Computed values

Calculations on monoclinic potassium hexabromoosmate (K2OsBr6) in C2/m with r2SCAN+rVV10 yield an abs(CQ) for Os of 722 MHz and a highest NQR transition frequency for Os of 361 MHz. With r2SCAN, we obtain for the 193Ir Mössbauer spectrum of cubic MnRhIrAl in F-43m an Ir Mössbauer ΔEQ of 0.20 mm/s, a Vzz(Ir) of 1.30 ×10²¹ V/m² and an asymmetry parameter of the electric field gradient at Ir of 0.00. Calculations on Co2OF3 in Imma with r2SCAN+U yield a bulk modulus of elasticity of 126 GPa. Calculations on rhombohedral ZnSc2GeO6 in R3 with r2SCAN yield a one-dimensional r.m.s. amplitude of vibration of zinc atoms at 298 K of 0.088 angstrom, a one-dimensional r.m.s. amplitude of vibration of scandium atoms at 298 K of 0.067 angstrom, a one-dimensional r.m.s. amplitude of vibration of germanium atoms at 298 K of 0.061 angstrom and a one-dimensional r.m.s. amplitude of vibration of oxygen atoms at 298 K of 0.074 angstrom. With r2SCAN, we obtain for the 197Au Mössbauer spectrum of Sc4AuC2 in Cmcm an Au Mössbauer ΔEQ of -1.06 mm/s, a Vzz(Au) of -9.02 ×10²¹ V/m² and an asymmetry parameter of the electric field gradient at Au of 0.83. With r2SCAN with HSE06 band edges, we obtain for the point defect Mn_W in triclinic SrWON2 in P1 (lattice site 1a (0.1 0.16 0.61), host decomposition products as atomic reservoirs) (remark: further charges may be stable) a defect formation energy at mid-gap of 3.67 eV. Calculations on Im-3m Ir3Ge7(110) on Fm-3m PbSe(110) with r2SCAN+rVV10 with HSE06 band edges (remark: this method failed a lab check: a barrier's change between two metals on one substrate) yield a Schottky barrier to the conduction band of -0.06 eV. Calculations on NiPd4Pt in C2/m with r2SCAN yield an average volume of nickel atoms by Bader partitioning of 10.7 Å³, an average volume of palladium atoms by Bader partitioning of 14.8 Å³ and an average volume of platinum atoms by Bader partitioning of 16.9 Å³. Calculations on CsHg2Np3Cl12 in C2/m with r2SCAN+U yield a Vzz(Hg) of -12.3 ×10²¹ V/m² and an asymmetry parameter of the electric field gradient at Hg of 0.29. With r2SCAN, we obtain for Pd3PtAg in C2/m a Vzz(Pt) of -5.58 ×10²¹ V/m², an asymmetry parameter of the electric field gradient at Pt of 0.29 and an asymmetry parameter of the electric field gradient at Ag of 0.19. With r2SCAN with spin–orbit coupling, we obtain for TiFeRh6 in P4/mmm an orbital magnetic moment of iron with spins along c of 0.058 μ_B and an iron orbital moment m_orb for S ∥ a of 0.057 μ_B. With r2SCAN+rVV10 with HSE06 band edges, we obtain for BaZrN2 (001) [P4/nmm] covered by BiSe2 (100) [C2/m] a valence band lineup (BiSe2 measured from BaZrN2) of -0.24 eV and a conduction band lineup (BiSe2 measured from BaZrN2) of -1.52 eV. With r2SCAN, we obtain for Ti3Pd4Sb4 in I-42m (remark: signs depend on the cell's orientation) a lattice-mediated part of the Pockels coefficient r63 of -0.52 pm/V and a lattice-mediated part of the Pockels coefficient r41 of -0.48 pm/V. Calculations on the point defect V_O in orthorhombic magnesium selenate (MgSeO4) in Pnma (4c site (0.12, 0.25, 0.79), in equilibrium with the host's decomposition products) with r2SCAN with HSE06 band edges (remark: further charges may be stable) yield a defect formation energy at mid-gap of 0.78 eV. With r2SCAN, we obtain for orthorhombic Y2IrAuAl4 in Amm2 an abs(CQ) for Au of 220 MHz and a highest NQR transition frequency for Au of 111 MHz. Calculations on tetragonal YMnIrSi2 in I-4m2 with r2SCAN with spin–orbit coupling yield a m_orb(Mn) for M ∥ b of 0.057 μ_B and a local orbital moment on Mn with [1 0 −0.06] as the spin quantisation axis of 0.065 μ_B. Calculations on tetragonal Tl2CuAuCl6 in I4/mmm with r2SCAN shifted to the HSE06 gap with spin–orbit coupling yield a refractive index at a wavelength of 589 nm of 1.41. Calculations on orthorhombic VNiPt in Pmmm with r2SCAN yield a stiffness matrix element C11 of 392 GPa. With r2SCAN, we obtain for the 197Au Mössbauer spectrum of orthorhombic Mg3AuZn in Imma an Au Mössbauer ΔEQ of -0.99 mm/s, a Vzz(Au) of -9.00 ×10²¹ V/m² and an asymmetry parameter of the electric field gradient at Au of 0.47. With r2SCAN, we obtain for glassy S21Sb24Se39Te16 an εs of 22.697. Calculations on monoclinic KLuFeS3 in Cm with HSE06 yield a theoretical min. direct gap of 1.87 eV. Calculations on tetragonal MgIn2SnAs4 in I-42m with r2SCAN+rVV10 yield a one-dimensional r.m.s. amplitude of vibration of magnesium atoms at 298 K of 0.121 angstrom, a one-dimensional r.m.s. amplitude of vibration of indium atoms at 298 K of 0.113 angstrom, a one-dimensional r.m.s. amplitude of vibration of tin atoms at 298 K of 0.104 angstrom and a one-dimensional r.m.s. amplitude of vibration of arsenic atoms at 298 K of 0.105 angstrom. With r2SCAN, we obtain for tetragonal La5PdCu2 in I4/mcm an electronic DOS g(EF) of 0.95 per eV per atom and a band value of the electronic specific heat coefficient of 17.92 mJ/(mol K²). With GW (G0W0@HSE06), we obtain for AgAsS in Pnma a theoretical VBM–CBM gap of 1.0 eV. Calculations on rhombohedral CeAm3O8 in R-3m with HSE06 yield a theoretical VBM–CBM gap of 0.8 eV. Calculations on hexagonal LaCo4Ga6 in P-6m2 with r2SCAN yield a Vzz(La) of -8.06 ×10²¹ V/m², an asymmetry parameter of the electric field gradient at La of 0.02, an abs(CQ) for La of 40.2 MHz and a highest NQR transition frequency for La of 8.60 MHz. With r2SCAN shifted to the HSE06 gap, we obtain for orthorhombic Na2AuP in Cmcm a theoretical absorption edge offset above Eg of 0.27 eV and an α_dir(589 nm) of 27 per μm. Calculations on electrons in SrCu2O2 in I41/amd with HSE06 with spin–orbit coupling yield a 900 K Seebeck coefficient when doped to 1e+18 carriers per cubic centimeter of -595 μV K⁻¹, a 900 K Seebeck coefficient when doped to 1e+19 carriers per cubic centimeter of -400 μV K⁻¹, a 900 K Seebeck coefficient when doped to 1e+20 carriers per cubic centimeter of -231 μV K⁻¹ and a 900 K Seebeck coefficient when doped to 1e+21 carriers per cubic centimeter of -119 μV K⁻¹. Calculations on Sb(0001) on Sr-ended SrMoO3(001) (cubic perovskite structure) with r2SCAN+rVV10 yield an interfacial spacing d of 3.12 angstrom. Calculations on Sr2Ca5Ni2 in Cmce with r2SCAN yield a Vzz(Sr) of -2.05 ×10²¹ V/m², an asymmetry parameter of the electric field gradient at Sr of 0.20, an abs(CQ) for Sr of 15.1 MHz, a highest NQR transition frequency for Sr of 2.51 MHz, a Vzz(Ni) of -0.70 ×10²¹ V/m² and an asymmetry parameter of the electric field gradient at Ni of 0.30. With r2SCAN shifted to the HSE06 gap, we obtain for rhombohedral La2ZnIrO6 in R-3 an α_dir(589 nm) of 15 per μm. Calculations on tetragonal MgIr4 in I4/m with r2SCAN yield an abs(CQ) for Ir of 147 MHz and a highest NQR transition frequency for Ir of 78.6 MHz.